Computed values

amorphous Si3N4 with 4.3 NH2 and 4.3 NH per nm², MoCl5 adsorbed on a full inhibitor layer of pinacolborane (bound by HBpin + H* → BC6H12O2* + H2; 1.7 per nm²), 1.16 nm² cell | rev-vdW-DF2//r²SCAN+rVV10 (remark: not checked against measurements; one patch of a glass that a learned potential made; the slab has a lower form) | molecular adsorption energy (negative if bound): -0.77 eV